Simulation summary

TiSn3S6Se2 (C2, #5), -0.8% (100) biaxial strain | r2SCAN meta-GGA | E_strain: 0.741 meV/atom | average in-plane stress (σxx + σyy)/2 (tensile > 0): -0.555 GPa
Ti4W5 (P-3m1, #164), -2% (10-10) biaxial strain | EAM (force field) | E_strain: 16.89 meV/atom | average in-plane stress (σxx + σyy)/2 (tensile > 0): -8.327 GPa
Zn5SeTe4 (Cm, #8), +2% axial strain in the [001] direction | Stillinger-Weber (force field) | E_strain: 2.563 meV/atom | uniaxial stress σ (positive in tension): 1.522 GPa
RuBi4Br2 (I4/m), +1% biaxial strain in the (110) plane | PET-OMat-S+D3(BJ) (machine-learned potential) (remark: doubtful: the cells may differ in a second way, such as a distortion that only some of them made, so their differences needn't come from the stated change) | E_strain: 0.428 meV/atom | average in-plane stress (σxx + σyy)/2 (tensile > 0): -0.327 GPa
L12-ordered Au3Cu, -2% (111) biaxial strain | EAM (force field) | E_strain: 9.600 meV/atom | average in-plane stress (σxx + σyy)/2 (tensile > 0): -5.253 GPa
V6RuCo (Pm-3, #200), +1% axial strain in the [001] direction | PET-OMat-S (machine-learned potential) | E_strain: 1.242 meV/atom | uniaxial stress σ (positive in tension): 3.031 GPa
In7GaTe3Se5 (P3m1), +3% biaxial strain in the (0001) plane | r²SCAN+D3(BJ) | E_strain: 12.49 meV/atom | average in-plane stress (σxx + σyy)/2 (tensile > 0): 2.035 GPa
Li7Mn5O12 (P2/m, #10), -3% (100) biaxial strain | MACE-MPA-0 (machine-learned potential) | E_strain: 16.78 meV/atom | average in-plane stress (σxx + σyy)/2 (tensile > 0): -10.13 GPa